We ran r2SCAN on r2SCAN+rVV10 geometries on reacted HfCl4 (split into Cl2Hf (on Ta) and 2 × Cl (on Ta)) on bare θ-TaN(0001), ending in Ta (coverage 1.12 per nm²) (remark: the surface is metastable, as it has a lower form; other products may be lower) and found that its work function with the adsorbate present is 4.10 eV.
We ran RPBE on Si diffusion along the coincidence interface of Rh(111) with β-Si3N4(0001) (matched at 25:3 surface cells, rotated by 30°, Si3N4 strained by 2% and 2%) (remark: the same calculation in r2SCAN missed its lab check; an idealized interface) and found that its activation energy for migration of the Si–vacancy pair on Rh sites along [-101] is 1.80 eV, its activation energy for migration of the Si–vacancy pair on Rh sites along [1-21] is 1.80 eV, its E_m of the Si interstitial/interstitialcy along [-101] is 1.48 eV and its E_m of the Si interstitial/interstitialcy along [1-21] is 1.48 eV.